Simulation summary

r2SCAN+rVV10 run on clean W(110) surface, Cl atom (bonded to 3 W of the surface; one of 2 alike) of reacted SiH2Cl2 (split into SiH2 (on W) and 2 × Cl (on W)), coverage 0.88 per nm² (remark: other products may be lower) finished: shortest bond length Cl-W (to the surface) = 2.48 Å, longest bond length Cl-W (to the surface) = 2.59 Å, height above the adsorbate-free surface's top heavy atom = 1.9 Å